First-principles data

formula	space group	system	functional	valence band maximum below the vacuum level [eV]
magnesium peroxide	R-3m	(11-20) surface plane, 6.3 Å film	HSE06@PBE	6.2